Simulation summary

formula  space group  case  theory  remark  result
amorphous HfAl₂O₅ network  -  reaction Al-O + NH3 → Al-NH2 + H-O of one molecule with one Al-O bond, lowest found in a search over such bonds  PBE0-D3(BJ) on r2SCAN+rVV10 geometries  the same calculation in r2SCAN+rVV10 missed its lab check on reaction energies; a learned potential made the glass; the search is unsure in glasses with a metal; includes a lasting rearrangement of the glass  overall reaction energy from the free gas molecule and guest-free glass to the product (negative if downhill) -0.17 eV
amorphous 4:2:3 indium-gallium-zinc oxide  -  O atom (bonded to 2 In and 2 Zn; 2.89 Å from the defect) at interstitial H (charge -1; as H on metal; nearest metals In at 1.8 Å, Ga at 2.3 Å, Ga at 2.7 Å, Zn at 2.8 Å and Zn at 3.0 Å)  LAK on r2SCAN geometries  such values missed their lab check; a learned potential made the glass; usually not the lowest form at this charge  ¹⁷O C_Q 2.71 MHz
CH₃F adsorbate on a fluorinated m-HfO₂(1̄11) slab, 18.3 F atoms/nm²  -  coverage 0.76 per nm², intact  RPBE-D3//r2SCAN+rVV10  not checked against measurements; the surface is metastable, as it has a lower form; a bond of the surface opens  adsorption energy (negative if bound) -0.31 eV
clean Ir(111)  -  surface Ir atom (bonded to 9 Ir, and to O of the adsorbate; level with the adsorbate-free surface's top heavy atom) beside reacted WOCl4 (split into Cl3OW (on Ir) and Cl (on Ir)), coverage 0.98 per nm²  r2SCAN ΔSCF on r2SCAN+rVV10 geometries  its lab check passed, but had no case like this; other products may be lower  Ir 4f7/2 core-level binding energy relative to EF (calibrated against one experimental peak) 60.72 eV; Ir 4f7/2 chemical shift referenced to the substrate's own Ir 4f7/2 line -0.09 eV; Ir 4f7/2 XPS shift due to initial-state effects, measured from the substrate's own peak -0.12 eV; final-state contribution to the Ir 4f7/2 core-level shift relative to the substrate peak 0.03 eV
indium zinc oxide (amorphous, 1 In per 1 Zn)  -  In atom (bonded to 5 O; 2.86 Å from the defect) at interstitial H (charge -1; as a hydroxyl; nearest metals In at 2.7 Å, In at 2.7 Å, In at 2.9 Å, In at 3.1 Å and Zn at 3.1 Å)  r2SCAN  such values missed their lab check, which had only other elements; a learned potential made the glass; it may ionize in a larger cell; metals trap two of the electrons, and in HSE06 such forms are almost never as stable as charge +1; includes a lasting rearrangement of the glass; the sign means little, as η is near 1  quadrupole coupling constant C_Q of ¹¹⁵In 130 MHz; EFG tensor asymmetry 0.94
gas-phase dissociative electron attachment e⁻ + ZrCp2Me → ZrCp2 + CH3⁻  -  -  ωB97M-V//ωB97X-D3(BJ)  not checked against measurements  thermochemical threshold Eth(0 K) 2.90 eV
Ti(CH3NCH2)(N(CH3)2)2Cp adsorbed on Si-terminated C54-TiSi2(111)  -  -  rev-vdW-DF2  -  nearest surface Si distance from adsorbate C 1.99 Å; nearest surface Si distance from adsorbate N 1.97 Å; largest Ti-N bond length inside the adsorbate 2.25 Å; largest C-N bond length inside the adsorbate 1.49 Å; largest Ti-C bond length inside the adsorbate 2.40 Å; max. C-C bond length (adsorbate) 1.42 Å
reaction Ta((CH3)3CN)(N(CH3)2)* → Ta(N(CH3)2)* + (CH3)3CN* on N-terminated ε-TaN(10-11)  -  -  RPBE//rev-vdW-DF2  the saddle has no imaginary mode on a rigid slab  energy barrier for the surface reaction from the adsorbed initial state 0.97 eV
CH₃C(CH₂)CH₂(a) → CH₃C(CH)CH₂(a) + H(a) on the W(110) facet  -  -  harmonic transition-state theory on r2SCAN+rVV10//rev-vdW-DF2  the same calculation in rev-vdW-DF2 missed its lab check on barriers  log10(k1/s⁻¹), forward step, T = 200 °C 9.8; log10(k1/s⁻¹), forward step, T = 300 °C 10.5; log10(k1/s⁻¹), forward step, T = 400 °C 11.0; lg(k_rev/s⁻¹) at 300 °C, site-normalised, unit coverages 4.8
entrance-channel complex of the gas-phase ZrF₄ + SiH₃N(CH₃)₂ → Zr(N(CH₃)₂)F₃ + SiH₃F exchange reaction  -  singlet  ωB97X-D3(BJ)  -  entropy change from the isolated reactants at 298 K and 1 bar -167.1 J/(mol K); Hirshfeld partial charge summed over the first reactant's atoms -0.25 e
MoOCl₃ on Si-terminated tetragonal MoSi₂(112)  -  -  RPBE//rev-vdW-DF2  the same calculation in rev-vdW-DF2 missed its lab check; some starts fell apart, so it may be short-lived  adsorption energy E_ads (negative = bound) -1.42 eV; formation energy relative to Mo(s), HCl(g), H₂O(g) and H₂(g) -2.07 eV
beta-Ga₂O₃  -  point defect Rh_Ga, in its lowest form at each charge  HSE06  the supercell may bias an open shell's anisotropy; not checked against measurements  Fermi level above EV at which the stable charge state changes between +2 and +1, for a hydrostatic volume change of -1.5% 0.309 eV; Fermi level above EV at which the stable charge state changes between +2 and +1, for a hydrostatic volume change of +1.5% 0.339 eV; Fermi level above EV at which the stable charge state changes between +2 and +1, with -2% biaxial strain in the (001) plane 0.320 eV; Fermi level above EV at which the stable charge state changes between +2 and +1, with +2% biaxial strain in the (001) plane 0.245 eV; (+2/+1) charge transition level above the VBM at -1% strain under uniaxial stress along [100] 0.329 eV; (+2/+1) charge transition level above the VBM at +1% strain under uniaxial stress along [100] 0.317 eV
silanol-terminated SiO₂ (α-cristobalite, (101) face) with 4.9 single ≡Si–OH sites per nm²  -  Hf atom (in C8H19HfN2; bonded to 2 N and C, and to 2 O of the surface) of the adsorbed product of the step O-Hf(NEt2)3* → O-Hf(NEt2)(NEtCHMe)* + HNEt2 (earlier: Hf(NEt2)4 binds at O-H and loses NEt2 as HNEt2), coverage 0.61 per nm²  HSE06 ΔSCF on r2SCAN+rVV10 geometries  not checked against measurements; the product may have lower forms; less sure for a transition metal in a compound  core-level Hf 4f7/2 binding-energy shift (relative to Hf bonded to 4 N in gaseous Hf(NEt2)4) 0.65 eV
c-BN  -  point defect O_N  r2SCAN with HSE06 band edges  a further charge may be stable; this method missed its lab check  highest stable defect charge state 1 e; lower end of the stable charge-state range 0.00 e
IrH(CO)₄ + SiH₂ → Ir(SiH₃)(CO)₄ (insertion, gas phase)  -  -  ωB97X-D3(BJ)  -  ΔS of reaction at 1 bar and 298 K -154.2 J/(mol K); ΔZPE of reaction 15.2 kJ mol⁻¹
clean Co(0001)  -  C atom (in C4H4S; bonded to H and 2 C, and to Co of the surface; C-C 1.43 to 1.45 Å, C-surface Co 2.30 Å) of reacted thiophene (rearranged), coverage 1.19 per nm²  r2SCAN ΔSCF on r2SCAN+rVV10 geometries  its lab check passed, but had no case like this; other products may be lower  C 1s core-level binding energy relative to EF (calibrated against one experimental peak) 284.52 eV
O-deficient, La-doped monoclinic Hf₀.₅Zr₀.₅O₂ (P21/c), 6.25% of cation sites holding La and 1.56% of O sites empty for charge neutrality  -  clamped to the polar phase's (111) plane at 0% biaxial strain, in its own lowest orientation, one quasi-random Hf15Zr15La2O63 cell  r2SCAN+rVV10  the monoclinic phase is strongly distorted  average effective coordination number of O 3.3; mean bond length of oxygen atoms 2.123 Å
wurtzite AlN  P63mc  interstitial Ta  HSE06  a lower state may be missing; this method missed its lab check on levels  ZPL position for hole capture by a center of charge +2 2.97 eV; Franck-Condon shift dFC for capture of a hole by a center of charge +2 0.66 eV; average vibrational quantum for hole capture by a center of charge +2 82 meV; lower-bound Huang-Rhys factor for capture of a hole by the defect with charge +2 8.1; classical barrier ΔEb for non-radiative hole capture in the +2 charge state 2.00 eV; free-to-bound emission peak (radiative hole capture, initial q = +2) 2.30 eV
In/Ta co-doped orthorhombic Pbcn Hf₀.₅Zr₀.₅O₂ with 3.12% In and 3.12% Ta on the cation sites  -  stress-free, one quasi-random Hf15Zr15InTaO64 cell  HSE06 on r2SCAN+rVV10 geometries  not checked against measurements  energy relative to the polar o-phase (Pca2_1) 6.9 meV per formula unit
the reaction COH* → CO* + H* on Mo(110)  -  -  RPBE//rev-vdW-DF2  -  energy barrier for the surface reaction from the adsorbed initial state 0.98 eV
the aqueous cleavage of the Si-C bond of Si(OH)3-CH2NH2 (a cluster model of a low-k film, as made or after a plasma) by acid hydrolysis with H3O⁺  -  3 further explicit waters, etchant at 1 mol/L, associative path  LC-ωPBE-D3(BJ)/SMD//B3LYP-D4  this method missed its lab check; the change with temperature is unreliable  log10 of the reaction rate per bond in 1/s from the Eyring equation at 80 °C with 1 M etchant -12.0; log10 of the reaction rate per bond in 1/s from the Eyring equation at 160 °C with 1 M etchant -7.6
monoclinic (P21/c) Hf0.5Zr0.5O2 with Sn on 6.25% of the cation sites and uncompensated vacancies on 3.12% of the O sites  -  stress-free, one quasi-random Hf15Zr15Sn2O62 cell  r2SCAN+rVV10  -  average Born effective charge of Sn 3.34 e; average Born effective charge of Hf 5.22 e; average Born effective charge of Zr 5.30 e; average Born effective charge of O -2.65 e
Al vacancy on Al/Y-terminated D019 Al3Y(10-10)  -  ideal cut, lowest-energy termination  RPBE  not checked against measurements  E_form^eff (T = 300 °C, vs. bulk crystal at exact stoichiometry) 1.07 eV
the reaction Ta((CH3)3CN)(N(CH3)2)3(g) + 2 SiH4(g) → TaSi2(s) + CH3C(CH2)CH3(g) + 2 CH3NCH2(g) + 2 HCN(g) + 15/2 H2(g)  -  -  ωB97M(2) with measured sublimation enthalpies and rev-vdW-DF2's formation energy of the solid  the same calculation in ωB97M-V missed its lab check  ΔH(298 K) of reaction 5.55 eV
I⁺ fragment ion production via e⁻ + SiH₂BrI → SiH₂Br + I⁺ + 2e⁻ in the gas phase  -  -  CCSD(T)//ωB97X-D3(BJ)  not checked against measurements  thermochemical threshold Eth(0 K) 13.33 eV
hafnon (HfSiO₄)  -  V_O–V_O complex, charge -1, spin 1/2, about C1 symmetry, nucleus: Hf with 6 O at 2.13 to 2.58 Å, with the most spin  HSE06  hardly checked against measurements for such a metal; this charge is never the stable one; the orbital term is left out, and may be large; the isotropic part lacks core polarization  smallest-magnitude principal value of the ¹⁷⁷Hf hyperfine tensor -23.2 MHz; ¹⁷⁷Hf A-tensor eigenvalue of intermediate magnitude -25.2 MHz; hafnium-177 hyperfine interaction tensor eigenvalue farthest from zero -46.8 MHz
wurtzite ZnO with Se on 2.08% of the anion sites  -  stress-free, Zn48O47Se cell  r2SCAN+rVV10  this method missed its lab check  in-plane optical dielectric constant (perpendicular to c) 4.49; electronic dielectric constant along [0001] 4.56
alpha-Al₂O₃  -  V_Al–Hᵢ complex, charge -1, spin 1/2, about C1 symmetry, nucleus: O with 3 Al at 1.78 to 1.86 Å and 1 H at 2.04 Å, 3.14 Å from the atom with the most spin  HSE06  -  smallest-magnitude principal value of the ¹⁷O hyperfine tensor -0.41 MHz; intermediate-magnitude principal value of the ¹⁷O hyperfine tensor -0.48 MHz; ¹⁷O principal hyperfine coupling constant (largest in magnitude) -9.16 MHz; core contribution to the ¹⁷O Fermi contact term 2.22 MHz
TiB2  P6/mmm  Co migration by the vacancy mechanism, on Ti's site, paired with a vacancy of Ti  optB86b-vdW on r2SCAN geometries  not checked against measurements; may not be converged with the cell's size  solute–vacancy binding energy (positive = attractive) 0.19 eV
BuOH adsorbed on bare α-MoO3(010)  -  coverage 0.77 per nm², intact  r2SCAN+rVV10  -  E_def,surf 0.09 eV; deformation energy of the adsorbate 0.02 eV; adsorbate-slab interaction energy, excluding deformation energies -0.65 eV; non-local van der Waals contribution to the adsorption energy -0.32 eV
freestanding (001)-oriented HfO₂ thin film 6 cation layers thick, cut from the ferroelectric orthorhombic Pca2_1 phase  -  polar axis c, 1×2 cell, with 2 × (OH⁻ added on the positive face and H⁺ added on the negative face), doped with 2 In for Hf and 1 O vacancy per 52 Å² cell, dopants in the outermost cation layer at the polarization's negative face  r2SCAN+rVV10  not checked against measurements  solution energy (taking up bixbyite In2O3 and giving off monoclinic HfO2) -0.275 eV per In
polar orthorhombic (Pca21) ZrO2 with Mg on 6.25% of the cation sites and compensating vacancies on 3.12% of the O sites  -  (001) film at +2% biaxial strain, one quasi-random Zr30Mg2O62 cell, single domain, axis 1 the long one and 3 along the polarization as counted from fluorite  PBEsol  not checked against measurements  piezoelectric stress coefficient e33 -1.63 C/m²; piezoelectric stress coefficient e31 -2.15 C/m²; piezoelectric stress coefficient e32 -1.83 C/m²; piezoelectric stress coefficient e15 -0.28 C/m²; piezoelectric stress coefficient e24 0.67 C/m²